DFT results

ordered YSc₀.₅Al₀.₅N₂ (space group R3̄m), Si_N (next to 3 Al and 3 Y), 1 in 16 by r2SCAN meta-GGA -> substitution energy E_sub 3.8 eV
LaSc₂RuO₆ (space group R3), Sn_Ru, 1 in 4 by HSE06+D3(BJ)-ATM -> calculated largest eigenvalue gap in the neighborhood of the Fermi level 1.494 eV, calculated energy of the lowest unoccupied state relative to the highest occupied state 0.164 eV, net spin magnetic moment per cell 2 Bohr magnetons, largest local spin magnetic moment μ_spin 0.441 Bohr magnetons
TiVI₆ (space group P3̄1m) by PBE+D3(BJ) -> density of states N(E) averaged over approximately EF ± 0.4 eV 0.673 states/eV per atom, near-EF spin polarization 49.26 %, largest local spin magnetic moment μ_spin 2.102 Bohr magnetons
orthorhombic chromium(II) iodide, 2D slab, 1 layer by PBE+D3(BJ) -> electron affinity χ 4.2 eV
Mn2GaSi (space group Pmn21), (100) surface, 5.8 Å film by DFT (PBE) (remark: doubtful) -> net magnetization 1.4 Bohr magnetons per atom
Cd₃Ag₃Sn₂ (space group Pmm2) by DFT (PBE) -> density of states N(E) averaged over approximately EF ± 0.4 eV 0.337 states/eV per atom
ordered Cd₀.₇₅Zn₀.₂₅Cl₂ (space group C2/m), 2D slab, 2 layers by PBE+D3(BJ) -> cleavage energy Ecl 0.2 J/m2
Ge₆STe₅ (space group P1), Ga_Ge (site 1 of 6), 1 in 12 by DFT (PBEsol) -> lattice constant a 4.139 Å, b-axis lattice constant 7.159 Å, c-axis length 10.84 Å, average distance from the dopant site to its 6 nearest neighbors 2.938 Å, relative change in volume per atom -1.234 %
ordered LiFeP₀.₅As₀.₅ (space group Cmm2), Fe_P⁰, under +1% of biaxial strain in the (110) plane, 24-atom cell by DFT (PBEsol) -> average outward breathing displacement of the defect's nearest neighbours -0.012 Å, maximum atomic displacement in the host lattice 0.158 Å
wurtzite aluminum arsenide (space group P6₃mc), (112̄0) facet, 10.0 Å film by DFT (PBE) -> ionization energy 5.4 eV; vs measured: AlAs (F-43m): ionisation energy = 6 eV
WIr₃O₈ (space group P2/m) by PET-OMat-S (machine-learned potential) -> volume per atom 11 Å^3/atom
ordered In₀.₇₅Ga₀.₂₅Se₀.₇₅S₀.₂₅ (space group Cm), 2D slab, 1 layer by r2SCAN+D4 (remark: doubtful) -> mh* (harmonic average over directions) 6.261 m_e
Co (cobalt), (0001)-oriented film, about 8 Å thick, with Ni for the outermost Co by DFT (PBEsol) -> vacuum work function 5.1 eV
Cd5S2Se2Te (space group I-4m2) by DFT (PBEsol) -> B0 53 GPa
ordered W₀.₂₅Mo₀.₇₅STe (space group P3m1), Fe_Mo (site 1 of 3), 1 in 9 by r2SCAN+rVV10 -> substitution energy E_sub 2.4 eV
perovskite yttrium chromite, (100) facet, 5.6 Å film by DFT (PBE) (remark: not the ground state) -> ionization energy 4.0 eV